* TaReB4 (Pmma): r²SCAN density 11.76 g/cm³, cohesive energy 7.15 eV/atom, states at Fermi level 0.155 per eV per atom
* triclinic Co2As2O7 (P1, No. 1): r2SCAN+U density 4.76 g/cm³
* rhombohedral Sc3Ti5N8 (R-3m, No. 166): r²SCAN density 5.01 g/cm³, energy above competing phases 8 meV/atom, cohesive energy 6.64 eV/atom, states at Fermi level 0.36 per eV per atom
* monoclinic Ti2AuZnSb3 (Cm, No. 8): r²SCAN density 8.41 g/cm³, energy above competing phases 48 meV/atom, cohesive energy 3.49 eV/atom, states at Fermi level 0.23 per eV per atom
* ScCo2Sn (I4/mmm): r²SCAN density 7.81 g/cm³, energy above competing phases 35 meV/atom, cohesive energy 4.51 eV/atom, states at Fermi level 0.23 per eV per atom
* orthorhombic RhSb (Pnma, No. 62): r2SCAN+rVV10 density 10.14 g/cm³, cohesive energy 4.84 eV/atom, states at Fermi level 0.359 per eV per atom; vs measured: density = 10.27 g/cm³ (X-ray density)
* hexagonal MoGe3P5 (P63/mmc, No. 194): r2SCAN+rVV10 density 4.32 g/cm³, energy above competing phases 83 meV/atom, cohesive energy 4.14 eV/atom, states at Fermi level 0.03 per eV per atom
* orthorhombic Mn3F8 (Cmmm, No. 65): r2SCAN+U density 3.32 g/cm³, energy above competing phases 20 meV/atom, states at Fermi level 0.13 per eV per atom
* Cu2ZrRuO6 (P21): r²SCAN density 6.19 g/cm³, energy above competing phases 125 meV/atom, cohesive energy 5.35 eV/atom
* cubic LaTm3Se3S3 (I213, No. 199): r²SCAN density 5.97 g/cm³, energy above competing phases 73 meV/atom
* monoclinic Cu2HgO3 (C2/c, No. 15): r²SCAN density 8.56 g/cm³, cohesive energy 3.40 eV/atom
* monoclinic GaHfN2 (C2/m, No. 12): r²SCAN density 8.98 g/cm³, energy above competing phases 65 meV/atom, cohesive energy 5.94 eV/atom, states at Fermi level 0.12 per eV per atom
* orthorhombic BaMn3S4 (Ama2, No. 40): r²SCAN density 3.65 g/cm³, energy above competing phases 39 meV/atom, cohesive energy 4.37 eV/atom
* La2SiO5 (C2/c), no spin: r²SCAN density 5.19 g/cm³, cohesive energy 6.92 eV/atom
* YCo4Ga8 (I4/mmm): r²SCAN density 7.94 g/cm³, energy above competing phases 45 meV/atom, cohesive energy 3.81 eV/atom, states at Fermi level 0.46 per eV per atom
* monoclinic Cr6Pt (C2/m, No. 12): r²SCAN density 8.97 g/cm³, energy above competing phases 34 meV/atom, cohesive energy 3.90 eV/atom, states at Fermi level 0.26 per eV per atom